Computed values

Within PBEsol, AgBO₂ in I-42d is found to have a formation energy of -1.5 eV per atom.
Within LDA, CaMg₅P₄ in P-3m1 is found to have a formation energy of -0.8 eV per atom.